DFT results

ωB97M-V/SMD//B3LYP-D4 gives the first transition state in the aqueous cleavage of the Ge-N bond of GeF3-NHGe(OH)3 (a cluster model of the oxidised surface of a nitride of Ge) by H2O2 (keeping its O-O bond) (3 further explicit waters, etchant at 1 mol/L, associative path; at this point: Ge-O forms) a Ge-N Wiberg bond order (bond to the leaving group) of 0.90, an intrinsic atomic orbital charge on the central Ge of 1.91 e and an intrinsic atomic orbital charge on the leaving N of -1.07 e.